PBEsol predicts that Ta4CN [C2/m] has a room-temperature resistivity of 15 μΩ cm.
r²SCAN gives Ta2NbPt [Fm-3m] a room-temperature resistivity of 43 μΩ cm.
PBEsol predicts that WNiP [P-62m] has a room-temperature resistivity of 86 μΩ cm.
r²SCAN predicts that SrMg2PtCd [I4mm] has a room-temperature resistivity of 15 μΩ cm.
r²SCAN predicts that W2TaMo3 [Cmm2] (at the lattice parameters of Ti2TaMo3) has a room-temperature resistivity of 6 μΩ cm.
PBEsol predicts that Y2PdSi [Amm2] has a room-temperature resistivity of 53 μΩ cm.
r²SCAN gives Hf2GeN [P63/mmc] a room-temperature resistivity of 19 μΩ cm.
r²SCAN predicts that Ni3Zn3Ge [R-3m] has a room-temperature resistivity of 17 μΩ cm.